compound	symmetry	system	method	remark	result
monoclinic Sn$_{2}$Pb$_{3}$HgSe$_{6}$	C2/m, #12	-	BEEF-vdW	-	DOS within ~0.4 eV of E$_{F}$ 0.159 states/eV per atom
Sr2GeSe4	Ama2	P substituting for Se (3-fold site), 1 in 16	PBEsol+D3	-	total magnetization of the cell 1 μB; maximum site-projected spin moment 0.638 μB
La2Pd6B	R-3m	(0001) surface, 5.1 Å film	HSEsol	-	vacuum work function 3.6 eV
tetragonal NbV$_{4}$Mn$_{5}$	P4/mmm, #123	-	PBEsol+DMFT	-	calculated bandgap energy 0.0 eV
tetragonal Zr$_{5}$Ti$_{4}$Ir$_{4}$	I4/m, #87	(110) surface, 22.4 Å thick layer	r²SCAN+SOC	-	vacuum work function 3.5 eV
hexagonal UIrSn	P$\bar{6}$2m, #189	iron substitutional on iridium (FeIr) (next to 6 Sn and 3 U), 11.1% Fe substitution	DFT (r2SCAN)	doubtful: a reported test of magnetic order or of stability may not show what is said of it	total magnetization of the cell 18.84 μB
copper(II) niobate	-	(100) surface slab, thickness: approx. 11 Å, indexing: ordered cell, substitution: Se for outermost O	HISS	doubtful: this k-mesh is coarse for a metal	vacuum work function 5.5 eV
orthorhombic CuMn$_{2}$Ge$_{2}$	Pmma, #51	-	DFT (PBEsol)	-	DOS within ~0.4 eV of E$_{F}$ 0.597 states/eV per atom; electron spin polarization in an energy window around E$_{F}$ -9.29 %; maximum site-projected spin moment 1.795 μB
triclinic Hf$_{6}$Ir$_{5}$Rh	P$\bar{1}$, #2	neutral iridium vacancy (VIr) (next to 7 Hf and 4 Ir), 24 atoms per supercell, pure elements as reference	AM05	doubtful: it includes the strain energy of another functional's geometry	formation energy 2.6 eV
monoclinic YScN$_{2}$	C2, #5	neutral nitrogen vacancy (VN) (site 1 of 3), 36 atoms per supercell, pure elements as reference	DFT (PBEsol)	-	formation energy 3.3 eV
rhombohedral ordered InAs$_{0.875}$Sb$_{0.125}$	R3, #146	neutral arsenic antisite on the indium site (AsIn) (site 2 of 4), 32 atoms per supercell, pure elements as reference	DFT (PBEsol)	-	formation energy 0.7 eV
orthorhombic CsLi$_{2}$Sb	Pmmn, #59	(100) surface, 9.5 Å thick layer	HISS+SOC	-	calculated smallest direct gap 1.875 eV
Mo2CoNiSi2	R3m	(11-20) surface, 7.7 Å film	DFT (r2SCAN)	-	vacuum work function 4.7 eV
monoclinic Sn$_{5}$Ge$_{3}$Si$_{4}$	Pm, #6	-	DFT (LDA)	-	DOS within ~0.4 eV of E$_{F}$ 0.088 states/eV per atom
monoclinic ordered In$_{0.375}$Al$_{0.625}$P$_{0.125}$As$_{0.875}$	Cm, #8	neutral interstitial phosphorus (P$_\text{i}$), 48 atoms per supercell, pure elements as reference	MACE-MPA-0 (machine-learned potential)	-	formation energy 2.0 eV
hexagonal Fe$_{5}$Si$_{3}$	P6$_{3}$/mcm, #193	molybdenum substitutional on silicon (MoSi), 1/12 substitution	DFT (r2SCAN)	doubtful: the reference from which the result counts may be unsound	energy of substitution 2.8 eV